Simulation summary

Within r2SCAN meta-GGA, Pb2SrTl2Se4 in C2/m is found to have an average distance from the Tl site to its 14 nearest neighbors of 3.869 Å.